Computed values

With HSE06 + SOC, we obtain for electrons in TlBS2 (R-3m) a Seebeck coefficient (1e+18 cm⁻³ doping, 600 K) of -641 μV/K, a Seebeck coefficient (1e+19 cm⁻³ doping, 600 K) of -443 μV/K, a Seebeck coefficient (1e+20 cm⁻³ doping, 600 K) of -244 μV/K and a Seebeck coefficient (1e+21 cm⁻³ doping, 600 K) of -44 μV/K. With HSE06 + SOC, we obtain for p-type conduction in CaSrAs<sub>2</sub> (P-62m, no. 189) a Seebeck coefficient (1e+18 cm⁻³ doping, 600 K) of 342 μV/K, a Seebeck coefficient (1e+19 cm⁻³ doping, 600 K) of 311 μV/K, a Seebeck coefficient (1e+20 cm⁻³ doping, 600 K) of 147 μV/K and a Seebeck coefficient (1e+21 cm⁻³ doping, 600 K) of 56 μV/K. Calculations on p-type conduction in Ta<sub>3</sub>O<sub>6</sub>N (Cm, no. 8) with r²SCAN + SOC yield a Seebeck coefficient (1e+18 cm⁻³ doping, 600 K) of 712 μV/K, a Seebeck coefficient (1e+19 cm⁻³ doping, 600 K) of 514 μV/K, a Seebeck coefficient (1e+20 cm⁻³ doping, 600 K) of 315 μV/K and a Seebeck coefficient (1e+21 cm⁻³ doping, 600 K) of 113 μV/K. With HSE06 + SOC, we obtain for electrons in Al2SeO6 (Pnnm) a Seebeck coefficient (1e+18 cm⁻³ doping, 600 K) of -562 μV/K, a Seebeck coefficient (1e+19 cm⁻³ doping, 600 K) of -367 μV/K, a Seebeck coefficient (1e+20 cm⁻³ doping, 600 K) of -195 μV/K and a Seebeck coefficient (1e+21 cm⁻³ doping, 600 K) of -117 μV/K. With r²SCAN + SOC, we obtain for p-type conduction in In<sub>2</sub>SiS<sub>3</sub> (P-1, no. 2) (remark: The undoped crystal's own electrons and holes change the coefficient by 10 μV/K or more up to 10¹⁸ per cm³ at 900 K, and the second set's often at heavier doping and lower temperature too. Those values hang on the gap, and on giving electrons and holes the same relaxation time. r2SCAN usually makes a gap too narrow. HSE06 gives these bands a gap of 1.02 eV) a Seebeck coefficient (1e+18 cm⁻³ doping, 600 K) of 534 μV/K, a Seebeck coefficient (1e+19 cm⁻³ doping, 600 K) of 338 μV/K, a Seebeck coefficient (1e+20 cm⁻³ doping, 600 K) of 150 μV/K and a Seebeck coefficient (1e+21 cm⁻³ doping, 600 K) of 36 μV/K. Calculations on p-type conduction in ZrGeTe<sub>3</sub>Se (Cmc2<sub>1</sub>, no. 36) with HSE06 + SOC yield a Seebeck coefficient (1e+18 cm⁻³ doping, 600 K) of 510 μV/K, a Seebeck coefficient (1e+19 cm⁻³ doping, 600 K) of 316 μV/K, a Seebeck coefficient (1e+20 cm⁻³ doping, 600 K) of 150 μV/K and a Seebeck coefficient (1e+21 cm⁻³ doping, 600 K) of 57 μV/K. Calculations on holes in ilmenite-type ZnSnO3 (R-3) with r²SCAN + SOC yield a Seebeck coefficient (1e+18 cm⁻³ doping, 600 K) of 866 μV/K, a Seebeck coefficient (1e+19 cm⁻³ doping, 600 K) of 668 μV/K, a Seebeck coefficient (1e+20 cm⁻³ doping, 600 K) of 469 μV/K and a Seebeck coefficient (1e+21 cm⁻³ doping, 600 K) of 272 μV/K. Calculations on p-type conduction in SnAg<sub>2</sub>BaSe<sub>4</sub> (I222, no. 23) with HSE06 + SOC yield a Seebeck coefficient (1e+18 cm⁻³ doping, 600 K) of 459 μV/K, a Seebeck coefficient (1e+19 cm⁻³ doping, 600 K) of 265 μV/K and a Seebeck coefficient (1e+20 cm⁻³ doping, 600 K) of 102 μV/K. With HSE06 + SOC, we obtain for negative charge carriers (e⁻) in antimonselite (Sb<sub>2</sub>Se<sub>3</sub>) a Seebeck coefficient (1e+18 cm⁻³ doping, 600 K) of -579 μV/K, a Seebeck coefficient (1e+19 cm⁻³ doping, 600 K) of -381 μV/K, a Seebeck coefficient (1e+20 cm⁻³ doping, 600 K) of -188 μV/K and a Seebeck coefficient (1e+21 cm⁻³ doping, 600 K) of -46 μV/K. With r²SCAN + SOC, we obtain for holes in Sr5Se4S (I4/mmm) a Seebeck coefficient (1e+18 cm⁻³ doping, 600 K) of 592 μV/K, a Seebeck coefficient (1e+19 cm⁻³ doping, 600 K) of 394 μV/K, a Seebeck coefficient (1e+20 cm⁻³ doping, 600 K) of 206 μV/K and a Seebeck coefficient (1e+21 cm⁻³ doping, 600 K) of 78 μV/K. With HSE06 + SOC, we obtain for hole transport in In1 P1 S1 Se3 (P1) a Seebeck coefficient (1e+18 cm⁻³ doping, 600 K) of 615 μV/K, a Seebeck coefficient (1e+19 cm⁻³ doping, 600 K) of 420 μV/K, a Seebeck coefficient (1e+20 cm⁻³ doping, 600 K) of 245 μV/K and a Seebeck coefficient (1e+21 cm⁻³ doping, 600 K) of 130 μV/K. Calculations on p-type conduction in buetschliite (K<sub>2</sub>CaC<sub>2</sub>O<sub>6</sub>) with r²SCAN + SOC yield a Seebeck coefficient (1e+18 cm⁻³ doping, 600 K) of 735 μV/K, a Seebeck coefficient (1e+19 cm⁻³ doping, 600 K) of 537 μV/K, a Seebeck coefficient (1e+20 cm⁻³ doping, 600 K) of 340 μV/K and a Seebeck coefficient (1e+21 cm⁻³ doping, 600 K) of 158 μV/K. With HSE06 + SOC, we obtain for p-type conduction in BaHfB<sub>2</sub>O<sub>6</sub> (R-3c, no. 167) a Seebeck coefficient (1e+18 cm⁻³ doping, 600 K) of 739 μV/K, a Seebeck coefficient (1e+19 cm⁻³ doping, 600 K) of 540 μV/K, a Seebeck coefficient (1e+20 cm⁻³ doping, 600 K) of 343 μV/K and a Seebeck coefficient (1e+21 cm⁻³ doping, 600 K) of 152 μV/K. Calculations on p-type conduction in Ba<sub>3</sub>BN<sub>3</sub> (P4/mmm, no. 123) with r²SCAN + SOC (remark: The undoped crystal's own electrons and holes change the coefficient by 10 μV/K or more up to 10¹⁸ per cm³ at 600 K and up to 10¹⁹ at 900 K, and the second set's often at heavier doping and lower temperature too. Those values hang on the gap, and on giving electrons and holes the same relaxation time. r2SCAN usually makes a gap too narrow. HSE06 gives these bands a gap of 1.31 eV) yield a Seebeck coefficient (1e+18 cm⁻³ doping, 600 K) of 696 μV/K, a Seebeck coefficient (1e+19 cm⁻³ doping, 600 K) of 510 μV/K, a Seebeck coefficient (1e+20 cm⁻³ doping, 600 K) of 320 μV/K and a Seebeck coefficient (1e+21 cm⁻³ doping, 600 K) of 166 μV/K. With HSE06 + SOC, we obtain for p-type conduction in PtAg<sub>2</sub>F<sub>6</sub> (R-3, no. 148) (remark: The holes are so heavy that they may hop rather than move in bands, which the calculation assumes) a Seebeck coefficient (1e+18 cm⁻³ doping, 600 K) of 904 μV/K, a Seebeck coefficient (1e+19 cm⁻³ doping, 600 K) of 706 μV/K, a Seebeck coefficient (1e+20 cm⁻³ doping, 600 K) of 507 μV/K and a Seebeck coefficient (1e+21 cm⁻³ doping, 600 K) of 309 μV/K. Calculations on electrons in RbScS2 (R-3m) with HSE06 + SOC yield a Seebeck coefficient (1e+18 cm⁻³ doping, 600 K) of -647 μV/K, a Seebeck coefficient (1e+19 cm⁻³ doping, 600 K) of -449 μV/K, a Seebeck coefficient (1e+20 cm⁻³ doping, 600 K) of -256 μV/K and a Seebeck coefficient (1e+21 cm⁻³ doping, 600 K) of -97 μV/K. Calculations on holes in HgCd4Te5 (R3m) with HSE06 + SOC yield a Seebeck coefficient (1e+18 cm⁻³ doping, 600 K) of 503 μV/K, a Seebeck coefficient (1e+19 cm⁻³ doping, 600 K) of 308 μV/K, a Seebeck coefficient (1e+20 cm⁻³ doping, 600 K) of 135 μV/K and a Seebeck coefficient (1e+21 cm⁻³ doping, 600 K) of 55 μV/K. With r²SCAN + SOC, we obtain for holes in BaGa2Se4 (Cccm) a Seebeck coefficient (1e+18 cm⁻³ doping, 600 K) of 642 μV/K, a Seebeck coefficient (1e+19 cm⁻³ doping, 600 K) of 446 μV/K, a Seebeck coefficient (1e+20 cm⁻³ doping, 600 K) of 260 μV/K and a Seebeck coefficient (1e+21 cm⁻³ doping, 600 K) of 102 μV/K. Calculations on electrons in Cs2RbYF6 (Fm-3m) with r²SCAN + SOC yield a Seebeck coefficient (1e+18 cm⁻³ doping, 600 K) of -490 μV/K, a Seebeck coefficient (1e+19 cm⁻³ doping, 600 K) of -294 μV/K and a Seebeck coefficient (1e+20 cm⁻³ doping, 600 K) of -121 μV/K. With HSE06 + SOC, we obtain for negative charge carriers (e⁻) in IrSbS<sub>4</sub> (C2/m, no. 12) a Seebeck coefficient (1e+18 cm⁻³ doping, 600 K) of -688 μV/K, a Seebeck coefficient (1e+19 cm⁻³ doping, 600 K) of -491 μV/K, a Seebeck coefficient (1e+20 cm⁻³ doping, 600 K) of -307 μV/K and a Seebeck coefficient (1e+21 cm⁻³ doping, 600 K) of -154 μV/K. With r²SCAN + SOC, we obtain for electrons in Ga2SiSe (I-42d) a Seebeck coefficient (1e+18 cm⁻³ doping, 600 K) of -575 μV/K, a Seebeck coefficient (1e+19 cm⁻³ doping, 600 K) of -379 μV/K, a Seebeck coefficient (1e+20 cm⁻³ doping, 600 K) of -203 μV/K and a Seebeck coefficient (1e+21 cm⁻³ doping, 600 K) of -87 μV/K. Calculations on holes in Ca3V2O8 (C2/m) with r²SCAN + SOC yield a Seebeck coefficient (1e+18 cm⁻³ doping, 600 K) of 786 μV/K, a Seebeck coefficient (1e+19 cm⁻³ doping, 600 K) of 587 μV/K, a Seebeck coefficient (1e+20 cm⁻³ doping, 600 K) of 390 μV/K and a Seebeck coefficient (1e+21 cm⁻³ doping, 600 K) of 202 μV/K. With r²SCAN + SOC, we obtain for negative charge carriers (e⁻) in half-Heusler SnNiTh (remark: The undoped crystal's own electrons and holes change the coefficient by 10 μV/K or more up to 10¹⁹ per cm³ at 300 K, up to 10²⁰ at 600 K and up to 10²⁰ at 900 K, and the second set's often at heavier doping and lower temperature too. Those values hang on the gap, and on giving electrons and holes the same relaxation time. HSE06 gives these bands a gap of 0.20 eV) a Seebeck coefficient (1e+18 cm⁻³ doping, 600 K) of -27 μV/K, a Seebeck coefficient (1e+19 cm⁻³ doping, 600 K) of -74 μV/K, a Seebeck coefficient (1e+20 cm⁻³ doping, 600 K) of -223 μV/K and a Seebeck coefficient (1e+21 cm⁻³ doping, 600 K) of -101 μV/K. Calculations on electrons in Ba2Zr3O8 (C2/m) with r²SCAN + SOC yield a Seebeck coefficient (1e+18 cm⁻³ doping, 600 K) of -685 μV/K, a Seebeck coefficient (1e+19 cm⁻³ doping, 600 K) of -487 μV/K, a Seebeck coefficient (1e+20 cm⁻³ doping, 600 K) of -294 μV/K and a Seebeck coefficient (1e+21 cm⁻³ doping, 600 K) of -136 μV/K. With hybrid DFT (HSE06), we obtain for p-type conduction in scheelite-type VSmO<sub>4</sub> a Seebeck coefficient (1e+18 cm⁻³ doping, 600 K) of 818 μV/K, a Seebeck coefficient (1e+19 cm⁻³ doping, 600 K) of 620 μV/K, a Seebeck coefficient (1e+20 cm⁻³ doping, 600 K) of 422 μV/K and a Seebeck coefficient (1e+21 cm⁻³ doping, 600 K) of 227 μV/K. Calculations on negative charge carriers (e⁻) in MoWS<sub>4</sub> (P-6m2, no. 187) with r²SCAN + SOC (remark: The undoped crystal's own electrons and holes change the coefficient by 10 μV/K or more up to 10¹⁸ per cm³ at 900 K, and the second set's often at heavier doping and lower temperature too. Those values hang on the gap, and on giving electrons and holes the same relaxation time. r2SCAN usually makes a gap too narrow. HSE06 gives these bands a gap of 1.34 eV) yield a Seebeck coefficient (1e+18 cm⁻³ doping, 600 K) of -687 μV/K, a Seebeck coefficient (1e+19 cm⁻³ doping, 600 K) of -489 μV/K, a Seebeck coefficient (1e+20 cm⁻³ doping, 600 K) of -295 μV/K and a Seebeck coefficient (1e+21 cm⁻³ doping, 600 K) of -125 μV/K. Calculations on p-type conduction in SrB<sub>2</sub>O<sub>4</sub> (P2<sub>1</sub>/c, no. 14) with HSE06 + SOC (remark: The holes are so heavy that they may hop rather than move in bands, which the calculation assumes) yield a Seebeck coefficient (1e+18 cm⁻³ doping, 600 K) of 835 μV/K, a Seebeck coefficient (1e+19 cm⁻³ doping, 600 K) of 636 μV/K, a Seebeck coefficient (1e+20 cm⁻³ doping, 600 K) of 438 μV/K and a Seebeck coefficient (1e+21 cm⁻³ doping, 600 K) of 240 μV/K. Calculations on negative charge carriers (e⁻) in wurtzite-derived BeSiN<sub>2</sub> with HSE06 + SOC yield a Seebeck coefficient (1e+18 cm⁻³ doping, 600 K) of -548 μV/K, a Seebeck coefficient (1e+19 cm⁻³ doping, 600 K) of -352 μV/K, a Seebeck coefficient (1e+20 cm⁻³ doping, 600 K) of -169 μV/K and a Seebeck coefficient (1e+21 cm⁻³ doping, 600 K) of -82 μV/K. With r²SCAN + SOC, we obtain for negative charge carriers (e⁻) in Mg<sub>2</sub>Ba<sub>2</sub>Sb<sub>3</sub> (C2/m, no. 12) (remark: The undoped crystal's own electrons and holes change the coefficient by 10 μV/K or more up to 10¹⁹ per cm³ at 600 K and up to 10¹⁹ at 900 K, and the second set's often at heavier doping and lower temperature too. Those values, of which some even have their sign reversed, hang on the gap, and on giving electrons and holes the same relaxation time. r2SCAN usually makes a gap too narrow. HSE06 gives these bands a gap of 0.68 eV) a Seebeck coefficient (1e+18 cm⁻³ doping, 600 K) of -198 μV/K, a Seebeck coefficient (1e+19 cm⁻³ doping, 600 K) of -357 μV/K, a Seebeck coefficient (1e+20 cm⁻³ doping, 600 K) of -174 μV/K and a Seebeck coefficient (1e+21 cm⁻³ doping, 600 K) of -34 μV/K. Calculations on p-type conduction in C<sub>3</sub>H<sub>12</sub>NNaO<sub>8</sub>P<sub>2</sub> (P-1, no. 2) with HSE06 + SOC (remark: The holes are so heavy that they may hop rather than move in bands, which the calculation assumes) yield a Seebeck coefficient (1e+18 cm⁻³ doping, 600 K) of 726 μV/K, a Seebeck coefficient (1e+19 cm⁻³ doping, 600 K) of 527 μV/K, a Seebeck coefficient (1e+20 cm⁻³ doping, 600 K) of 327 μV/K and a Seebeck coefficient (1e+21 cm⁻³ doping, 600 K) of 113 μV/K. With HSE06 + SOC, we obtain for electrons in In2Te2Se (I41md) a Seebeck coefficient (1e+18 cm⁻³ doping, 600 K) of -571 μV/K, a Seebeck coefficient (1e+19 cm⁻³ doping, 600 K) of -380 μV/K, a Seebeck coefficient (1e+20 cm⁻³ doping, 600 K) of -214 μV/K and a Seebeck coefficient (1e+21 cm⁻³ doping, 600 K) of -78 μV/K. Calculations on p-type conduction in W<sub>2</sub>GaLiO<sub>8</sub> (P2/c, no. 13) with HSE06 + SOC yield a Seebeck coefficient (1e+18 cm⁻³ doping, 600 K) of 831 μV/K, a Seebeck coefficient (1e+19 cm⁻³ doping, 600 K) of 633 μV/K, a Seebeck coefficient (1e+20 cm⁻³ doping, 600 K) of 435 μV/K and a Seebeck coefficient (1e+21 cm⁻³ doping, 600 K) of 238 μV/K.